Formula & Theory & Shortest Ru_ads–Ru_surf distance [Å] & d_min(O–Ru), adsorbate O to surface Ru [Å] & Longest Ru–O bond in the adsorbed species [Å] & Adsorbate O–H bond length [Å] \\
\hline
RuO3(OH) adsorbed on Ru(10-15) & rev-vdW-DF2 & 2.67 & 1.85 & 2.15 & 0.98 \\